BiSb₃S₄Se₂ [Cm]; DFT-LDA; conduction-band effective mass 0.24 m_e